Calculated properties

Calculations on MoCl5 adsorbed on a full inhibitor layer of butylphosphonic acid (bound by BuPO3H2 + OH* → PC4H10O3* + H2O; 3.4 per nm²) on amorphous SiO2 with 4.1 OH per 100 Å² of surface (in-plane cell area 1.45 nm²) with optB88-vdW//r²SCAN+rVV10 (remark: not checked against measurements; one patch of a glass that a learned potential made; the slab has a lower form) yield a molecular adsorption energy (negative if bound) of -0.97 eV.